DFT results

Q: What does r2SCAN with HSE06 band edges give for a Mg-for-Sr substitution (Mg$_\text{Sr}$) in cubic STO in Pm-3m, no. 221?
A: The lowest charge state that is stable is 0.00 e.

Q: What does LAK on r2SCAN geometries give for an O atom (bonded to 1 Ga and 3 Zn; 3.22 Å from the defect) at an O vacancy holding one H (charge -1; as H on metal; the missing O was bonded to 1 Ga and 2 Zn; nearest metals Zn at 1.3 Å, Zn at 1.6 Å, Ga at 1.7 Å, In at 3.1 Å and Zn at 3.5 Å) in a-InGaZnO$_4$ at a low density of 5.24 g/cm³ (remark: such values missed their lab check; a learned potential made the glass; metals trap two of the electrons, and in HSE06 such forms are almost never as stable as charge +1; the sign means little, as η is near 1)?
A: The C_Q(¹⁷O) is -1.88 MHz.

Task: estimate the LC-ωPBE-D3(BJ)/SMD//B3LYP-D4 result for the aqueous cleavage of the Si-O bond of SiF3-OH by acid hydrolysis with H3O⁺ (3 further explicit waters, etchant at 1 mol/L, associative path) (remark: this method missed its lab check; probably too high, as the hydronium must stay beside the bond).
Answer: free energy of the product complex with respect to the isolated reactants at 25 °C 33.4 kJ mol⁻¹

Task: estimate the r2SCAN+rVV10 result for a surface C atom (bonded to 3 H, and to C of the adsorbate; 1.1 Å above the adsorbate-free surface's top heavy atom) beside reacted HCOOH (turned into C2H5O2 (with CH3 from the slab, on Si)) on amorphous SiO$_2$ surface with Si-CH$_3$ species at an areal density of 4.1 nm⁻² (coverage 0.69 per nm²) (remark: one small patch, and a learned potential made the glass; other products may be lower).
Answer: C-H bond distance 1.09 Å and C–C_ads bond length 1.51 Å

Task: estimate the DFT (r2SCAN) result for the H-Ta pair (H$_\text{i}$–Ta$_\text{Zr}$) in monoclinic zirconium dioxide in P2$_1$/c, no. 14 (charge 0, C1 symmetry, local vibrational mode: the highest of 3, mainly a stretch of Ta-H).
Answer: harmonic wavenumber ν̃ 1883 cm-1 and harmonic frequency with the defect's H replaced by D 1339 cm-1

Task: estimate the r2SCAN-D4//PBE0-D3(BJ) result for the gas-phase reaction TiF4(NHMe2) → TiF4 + HNMe2 (remark: not checked against measurements).
Answer: bond dissociation energy at 298 K (as an enthalpy) 92.4 kJ mol⁻¹

Task: estimate the RPBE on rescaled r2SCAN geometries result for a freestanding 0.7-nm-thick (10-10)-oriented thin film of ruthenium in P6$_3$/mmc, no. 194 (6 atomic layers, both faces Ru-terminated and cut 0.78 Å above the next layer, with 8.7 N atoms/nm² adsorbed in an ordered layer on the top face) (remark: this method missed its lab check on elements' work functions).
Answer: WF (avg. of top and bottom faces) 5.05 eV

Q: What does rev-vdW-DF2 give for near-surface C out-diffusion in Ir(100) (1.7 C atoms/nm², from its most stable site up to 2.15 Å deep to that on the surface) (remark: the real surface reconstructs, unlike this one)?
A: The overall ΔE‡ (no ZPE correction) is 0.10 eV, the ΔE$_{ZPE}$ (transition state minus initial state) is -0.02 eV and the frequency prefactor evaluated at 300 °C is 8.1e+12 s⁻¹.

Task: estimate the HSE06 on r2SCAN geometries result for a Zn atom (bonded to 4 O; 2.52 Å from the defect) at interstitial H (charge +1; as a hydroxyl; nearest metals Zn at 2.5 Å, Zn at 2.5 Å, Zn at 2.5 Å, Zn at 2.6 Å and Zn at 2.7 Å) in a-InZnO (In:Zn = 1:5) (remark: such values missed their lab check; a learned potential made the glass).
Answer: ⁶⁷Zn quadrupole coupling C_Q (eQV_zz/h) 10.7 MHz

Task: estimate the DLPNO-CCSD(T)/CBS//B3LYP-D4 plus ωB97M-V/SMD solvation with no outer waters result for the formation of [Al(C$_4$H$_2$O$_4$)(H$_2$O)$_4$]⁺ from [Al(H$_2$O)$_6$]³⁺ and C$_4$H$_2$O$_4$²⁻ in aqueous solution with release of 2 H$_2$O (ligand, in any protonation state: maleate) (remark: the same calculation in ωB97M-V/SMD missed its lab check; the method's mean absolute error on like measurements is 9.5 log units).
Answer: log K for binding at 25 °C 22.9

Q: What does ωB97M-V/SMD//B3LYP-D4 with no outer waters give for the uncharged aqueous species [SbF$_5$(H$_2$O)] (octahedral, singlet)?
A: The IAO partial charge of Sb is 2.68 e, the mean IAO partial charge on the F ligands is -0.59 e, the q$_{IAO}$(H2O ligand) is 0.29 e and the net atomic charge of the most positive H from IAO population analysis is 0.477 e.

Task: estimate the DFT (r2SCAN) result for an O atom (bonded to 1 In and 3 Zn; 3.50 Å from the defect) at an O vacancy holding two H (charge +2; as one H on metal and a hydroxyl; the missing O was bonded to 2 Ga and 1 Zn; nearest metals Ga at 1.8 Å, Zn at 1.9 Å, Ga at 2.0 Å, Ga at 3.2 Å and Ga at 3.4 Å) in amorphous In-Ga-Zn oxide (In:Ga:Zn = 1:1:4) (remark: such values missed their lab check; a learned potential made the glass).
Answer: C_Q(¹⁷O) 3.52 MHz and asymmetry η$_Q$ of the quadrupole coupling tensor 0.07

Q: What does B2GP-PLYP-D3(BJ)//ωB97X-D3(BJ) give for the gas-phase ion-pair formation e⁻ + AlH(NH3) → AlH⁻ + NH3⁺ + e⁻ (remark: not checked against measurements)?
A: The thermochemical reaction threshold ΔE(0 K) is 10.43 eV.

Q: What does PBEsol + Boltzmann transport give for bare, step-free Os$_2$Al$_3$-type Ru$_2$Al$_3$(001) surface with Al as the terminating layer (cut with its top layer 1.26 Å above the next (Ru) layer, primitive surface cell) (remark: the same calculation in r2SCAN missed its lab check on pure metals)?
A: The degree of diffuse electron scattering, 1 - p (0 when purely specular) is 0.003, the (ρ$_{film}$ − ρ$_0$)·t/2 for a thick film with two identical surfaces is 0.05 μΩ cm nm, the complement of the specularity parameter, 1 - p, before structural relaxation (0 for specular scattering) is 0.002 and the dρ/d(1/t) per surface in the thick-film limit for specularity parameter p = 0 is 16.84 μΩ cm nm.

Task: estimate the PBE0-D3(BJ)//ωB97X-D3(BJ) result for the gas-phase dissociative ionization e⁻ + Ir(EtCp)2 → Ir(EtCp)⁺ + EtCp + 2 e⁻ (remark: not checked against measurements).
Answer: thermochemical reaction threshold ΔE(0 K) 10.81 eV

Q: What does r2SCAN+rVV10 on rescaled rev-vdW-DF2 geometries give for substitutional Ti at the Co site 3.0 Å below the Co/Si-terminated CoSi(100) surface (remark: the same calculation in rev-vdW-DF2 missed its lab check on pure metals; the slab may have a lower magnetic state)?
A: The energy of segregation from the corresponding site 4.3 Å deep to this site (negative if favorable) is -0.67 eV.

Q: What does optB88-vdW//r2SCAN+rVV10 give for TiCl4 adsorbed on clean W(110) surface (1.13 nm² cell) (remark: not checked against measurements)?
A: The molecular adsorption energy, E(surface + molecule) − E(surface) − E(molecule) is -3.31 eV.

Q: What does hybrid DFT (HSE06) give for interstitial F in diamond-cubic Ge in Fd-3m (remark: an unsure finite-size correction; a charge may not be stable; a lower state may be missing; spin-orbit coupling matters here, and is left out; this method missed its lab check)?
A: The (1+/1−) defect level above the top of the valence band is 0.10 eV and the (1+/1−) defect level below the bottom of the conduction band is 0.66 eV.

Q: What does harmonic transition-state theory on rev-vdW-DF2 give for the reaction C2* → 2 C* on Si-terminated tetragonal MoSi2(112) (remark: this method missed its lab check on barriers; the surface itself rearranges; a much lower path may exist)?
A: The log₁₀ of the forward rate constant k$_f$ (s⁻¹) at 200 °C is -7.8, the log₁₀ of the forward rate constant k$_f$ (s⁻¹) at 300 °C is -4.1, the log₁₀ of the forward rate constant k$_f$ (s⁻¹) at 400 °C is -1.5 and the common logarithm of the rate constant of the back reaction in s⁻¹ per site, at 300 °C and unit coverages is 0.4.

Q: What does LC-ωPBE-D3(BJ)/SMD//B3LYP-D4 give for aqueous Si-N bond scission in Si(NHSiH$_3$)F$_2$-NHSiH$_3$ (a cluster representing silicon nitride) by HF in the presence of H$_3$O⁺ (3 further explicit waters, etchant at 1 mol/L, its parts already together, associative path) (remark: this method missed its lab check)?
A: The ΔG(separated reactants → reactant complex) at 25 °C is 33.1 kJ mol⁻¹, the ΔG of the first intermediate (adduct) vs. separated reactants at 25 °C is 41.4 kJ mol⁻¹, the Gibbs free energy of the second intermediate (adduct) relative to the separated reactants at 25 °C is -8.0 kJ mol⁻¹, the free energy of the H-transfer transition state TS3 relative to the isolated reactants at 25 °C is 10.8 kJ mol⁻¹, the ΔG(separated reactants → adduct IM3) at 25 °C is -5.9 kJ mol⁻¹ and the G(INT4, adduct) − G(separated reactants) at 25 °C is -70.1 kJ mol⁻¹.

Task: estimate the HSE06-D3//r2SCAN+rVV10 result for Br$_2$ on bare alpha-Al$_2$O$_3$(0001) (coverage 0.73 per nm², intact) (remark: not checked against measurements).
Answer: adsorption energy, defined as E(adsorbate/surface) − E(surface) − E(free adsorbate) -0.73 eV

Task: estimate the LAK + Landauer transport result for F segregated to the Σ75 (3 -4 0)/(2 -11 10) asymmetric grain boundary (52.2°) in fcc Cu (lowest arrangement found, 2.09 solute atoms per nm²) (remark: the same calculation in r2SCAN missed its lab check on pure metals' clean boundaries).
Answer: area-normalized resistance 0.343 fΩ m², mean reflection coefficient for electrons 28.6 % and Landauer conductance per unit area 0.8329 ×10¹⁵ S/m²

Task: estimate the r2SCAN+rVV10 result for h-BN-like AlN with 25% Sc substitution on the cation sublattice, layers constrained to be planar (clamped to the wurtzite phase's (0001) plane at -2% biaxial strain, one quasi-random Al36Sc12N48 cell).
Answer: mean atomic charge of Al from Bader analysis 2.52 e, mean atomic charge of Sc from Bader analysis 1.84 e and mean atomic charge of N from Bader analysis -2.35 e

Q: What does CCSD(T)//ωB97X-D3(BJ) give for the gas-phase ion-pair formation e⁻ + GeClBr → GeCl⁺ + Br⁻ + e⁻ (remark: not checked against measurements)?
A: The thermochemical reaction threshold ΔE(0 K) is 7.52 eV.

Task: estimate the CCSD(T)//ωB97X-D3(BJ) result for the gas-phase dissociation SiH3(OEt) → SiH2(OEt) + H (remark: not checked against measurements).
Answer: 0 K bond dissociation energy 3.94 eV

Task: estimate the DFT (r2SCAN) result for amorphous indium gallium zinc oxide (In:Ga:Zn = 2:1:2 in atomic ratio) with interstitial oxygen (charge -1, with O bonded to Ga at 2.03 Å, Zn at 2.06 Å, In at 2.25 Å, In at 2.39 Å) (remark: a learned potential made the glass).
Answer: net Bader charge of that oxygen atom -1.11 e

Q: What does DFT (r2SCAN) give for an In atom (with a share of the trapped electrons; neighbours O at 2.10, 2.19, 2.20 and 2.24 Å; nearest metal In at 2.99 Å; 2.86 Å from the defect) at interstitial H (charge -1; as a hydroxyl; nearest metals Ga at 2.3 Å, Zn at 2.5 Å, In at 2.7 Å, In at 2.8 Å and Zn at 2.8 Å) in amorphous oxide with a metal composition of In:Ga:Zn = 2:1:1 (remark: a learned potential made the glass; it may ionize in a larger cell; metals trap two of the electrons, and in HSE06 such forms are almost never as stable as charge +1; includes a lasting rearrangement of the glass)?
A: The defect-induced increase in the s-electron population of the atom's sphere is 0.12.

Q: What does r2SCAN+rVV10 give for one Ru atom on free-standing monolayer 1H-WS2 with O in place of one S of the upper face (where it lands from above)?
A: The net atomic charge of Ru from Bader analysis is 0.44 e, the m$_{Hirshfeld}$(Ru) is 1.57 Bohr magnetons, the net spin magnetization is 2 Bohr magnetons, the shortest Ru–S interatomic distance is 2.25 Å, the shortest Ru–O interatomic distance is 2.26 Å and the shortest Ru–W interatomic distance is 2.63 Å.

Task: estimate the harmonic transition-state theory on RPBE//rev-vdW-DF2 result for the chain-breaking step C6* → CCCC* + C2* on the Al/Co-terminated CoAl(110) slab (chain-C6: a chain of bare carbon atoms) (remark: the program warned about an electronic state; the barrier may be too low, as DFT didn't follow the whole path).
Answer: common logarithm of the rate constant of the back reaction in s⁻¹ per site, at 300 °C and unit coverages 1.0

Task: estimate the PBEsol + transition-state theory with r2SCAN vibrations result for an Al self-interstitial (Al$_\text{i}$) in Al$_3$Ni in Pnma, no. 62 (remark: the same calculation in r2SCAN missed its lab check on diffusion in compounds; its lowest form is Al on Ni's site plus Ni interstitial).
Answer: log10 of the defect diffusion coefficient along the b axis in cm²/s at 300 °C -6.2

Task: estimate the RPBE on rescaled rev-vdW-DF2 geometries result for substitutional Zn at a site 2.1 Å below the Mo(110) surface (remark: the same calculation in rev-vdW-DF2 missed its lab check on pure metals).
Answer: Zn_Mo defect formation energy with chemical potentials from solid Zn and solid Mo 0.67 eV and energy of segregation from the corresponding site 4.4 Å deep to this site (negative if favorable) 0.14 eV

Task: estimate the transition-state theory on rev-vdW-DF2//r2SCAN+rVV10 result for the reaction [C6H6N]* + Hf(MeCp)2Me2 → Me* + [C6H6N]Hf(MeCp)2Me (Hf(MeCp)2Me2 = dimethylbis(methylcyclopentadienyl)hafnium) at a full inhibitor layer of aniline (bound by aniline + OH* → C6H6N* + H2O; 4.2 per nm²) on amorphous HfO$_2$ surface bearing 6.7 OH groups per nm² (1.19 nm² cell, gas at 10 Pa) (remark: not checked against measurements; a higher saddle may lie on the way; crowded by its periodic images; from a constrained structure, not a true saddle; one patch of a glass that a learned potential made; with estimated vibrations).
Answer: Arrhenius parameter E$_a$ for the rate constant from the adsorbed state at 250 °C 2.35 eV and common logarithm of the forward reaction rate coefficient (per second, from the adsorbed state) at 250 °C -11.3